Computed values

Within DFT-PBE, Au2SnS3 [Cc, #9] is found to have a computed widest gap near the Fermi level of 1.201 eV and a computed gap between filled and empty levels of 1.201 eV.
Within r²SCAN+D3(BJ), a freestanding sheet of Hf2ZrNb2S10 [Cm, #8] (1L nanosheet) is found to have a cleavage energy of 0.39 J/m2.